Simulation summary

Crystal & Space group & System & Theory & Remark & top zone-centre optical mode [1/cm] \\
\hline
FrKF₂ & R3̄m & - & DFT-PBEsol & without LO-TO splitting & 238 \\
Sr₃Ag₂Mg₂P₄ & P3̄m1 & -1% (101̄0) biaxial strain & DFT (r2SCAN) & without LO-TO splitting & 350 \\